DFT results

r2SCAN run on Os5NiW4 in #38 finished: E_f = 0.1 eV atom⁻¹
r2SCAN run on Re2MoCa2O12 in #15 finished: calculated smallest valence-to-conduction band separation at the same k-point = 3.59 eV
r2SCAN+rVV10 run on Al11Mn13Cu4Te32 in #156 finished: volumetric mass density = 5.04 g/cc, formation energy with respect to competing phases = 59 meV atom⁻¹, energy of cohesion = 3.50 eV atom⁻¹, density of states at the Fermi level = 0.11 per eV per atom
r2SCAN run on Cs6Lu8O18 in #2 finished: calculated bandgap = 2.3 eV
r2SCAN+U run on LiCrTe2O6 in #4, (011) slab finished: surface energy γ = 0.7 J/m^2
r2SCAN run on Co3Ta in #194 finished: modulus of elasticity in shear = 106 GPa, Young's modulus = 272 GPa
r2SCAN run on Ta in #229 finished: modulus of elasticity in shear = 67 GPa, Young's modulus = 181 GPa [experiment: shear modulus 69 GPa (0 K), Young's modulus 185 GPa (bcc, 293 K)]
HSE06 run on Cs2N4O3 in #4 finished: calculated bandgap = 3.8 eV
r2SCAN run on Zn9Cu6Mg2Ca2 in #166 finished: atomic volume = 15 Å^3/atom
r2SCAN+rVV10 run on NdOF in #62 finished: volumetric mass density = 7.23 g/cc, formation energy with respect to competing phases = 19 meV atom⁻¹ [experiment: NdOF (phase not stated): density 6.69 g/cm³]
r2SCAN+rVV10 run on InLiP2 in #113 finished: calculated bandgap = 1.2 eV
r2SCANh run on GeWO5 in P-1 (remark: without LO-TO splitting) finished: ω_max(Γ) = 990 cm⁻¹
r2SCAN+rVV10 run on InAlSb2 in R3m, temperature: 300 finished: κL along c at 300 K (r2SCAN-BTE) = 13.18 W/m-K
r2SCAN run on WO3 in #14 finished: ion-clamped dielectric constant (r²SCAN) = 5.24 [experiment: WO3 (phase not stated): electronic permittivity 5 (298 K, evaporated film)]
r2SCAN run on SnGa2ZnP4 in #82, (123) slab (remark: may be polar) finished: surface energy γ = 1.0 J/m^2
r2SCAN run on PrK2SbS4 in #5, (001) slab finished: surface energy γ = 0.2 J/m^2